First-principles data

r2SCAN-D4/SMD//B3LYP-D4 run on H3O⁺-assisted hydrolysis of VO(OH)2–OVO(OH)2 (a cluster mimicking V2O5) at the V–O bond in water, 3 further explicit waters, etchant at 1 mol/L, hydrolysis (remark: this method missed its lab check; the change with temperature is unreliable; the metal has fewer neighbors than in many solids, so may react far more easily than its film; the metal may hold too few waters; ωB97M-V's barriers on metals are below measured ones; forms with a further bridge, which can be much lower, were left out) finished: log10 of the pseudo-first-order Eyring rate constant per bond in s⁻¹ at 80 °C and 1 mol/L etchant = -0.3, log10 of the pseudo-first-order Eyring rate constant per bond in s⁻¹ at 160 °C and 1 mol/L etchant = 0.1
DD-RSH-CAM run on wurtzite beryllium oxide (P6_3mc, no. 186), Se on the O site finished: nearest-neighbour Se–Be distance, charge state +1 = 2.03 Å, distance of the Se atom from the lattice site, charge +1 = 0.02 Å, nearest-neighbour Se–Be distance, charge state 0 = 1.99 Å, distance of the Se atom from the lattice site, charge 0 = 0.03 Å, nearest-neighbour Se–Be distance, charge state -2 = 2.02 Å, distance of the Se atom from the lattice site, charge -2 = 0.21 Å
rev-vdW-DF2 run on pristine Ir(111), ordered monolayer of the alkyne C10H18 (R-C≡CH → RCC* + ½ H2, R = octyl), 5.24 molecules per nm², 1 per cell (remark: this kind of calculation missed its lab check; such tilts were far too large) finished: chain tilt θ_t away from the perpendicular to the surface = 5 deg
PBEsol run on hydroxylated (101) face of α-cristobalite SiO2 with 4.9 OH nm⁻² present as single silanols, band of the bend of OH bonded to Si (mixed with the Si-O stretch of OH bonded to Si; motion of the slab's own bonds; 3 modes per cell) at the reacting site after the step O-H* + HfI4 → O-HfI3* + HI, 1.6 nm² cell (remark: not checked against measurements; the product may have lower forms; less sure, as it couples to atoms that were held; rough, from few k-points) finished: infrared intensity per cell, sum of the two in-plane polarizations = 760 km/mol
RPBE on rescaled rev-vdW-DF2 geometries run on substitutional Rh at the Ir site 0.3 Å below the Al/Ir-terminated IrAl(110) surface (remark: the same calculation in rev-vdW-DF2 missed its lab check on pure metals) finished: substitutional energy of Rh at the Ir site (μ_Rh and μ_Ir from the pure solids) = -0.27 eV, segregation energy ΔE_seg referenced to a like site 4.4 Å beneath the surface (negative values favour this site) = -0.02 eV
r2SCAN+rVV10 run on clean α-Al2O3(1-102) surface, etch step CH3Cl(g) → CH3 (on 1 O) + Cl (on 1 Al) (CH3Cl breaking its C-Cl bond), 1.22 nm² cell (remark: charges from the smooth valence density) finished: Bader charge Q_B (reacting Al, TS) = 2.50 e, Bader charge Q_B (reacting O, TS) = -1.50 e, Bader charge Q_B (reacting C, TS) = -0.01 e, Bader charge Q_B (reacting Cl, TS) = -0.62 e
RPBE//rev-vdW-DF2 run on HCOO adsorbed on the (110) face of molybdenum with an existing adlayer of 2.3 acac/nm², 1.75 nm² cell, acac: acetylacetonate (remark: the same calculation in rev-vdW-DF2 missed its lab check on clean surfaces; the layer has a lower arrangement that the search missed; the clean surface's cell may differ in width) finished: adsorption energy penalty vs. the clean surface (positive = weaker binding) = 0.73 eV
HSE06 on r2SCAN geometries run on amorphous 4:1:1 indium-gallium-zinc oxide, O atom (bonded to 4 In; 2.75 Å from the defect) at an O vacancy holding two H (charge 0; as two H on metals; the missing O was bonded to 3 In and 1 Zn; nearest metals In at 2.2 Å, Zn at 2.2 Å, In at 2.3 Å, In at 2.5 Å and Ga at 3.2 Å) (remark: such values missed their lab check; a learned potential made the glass) finished: ¹⁷O QCC (C_Q) = 3.08 MHz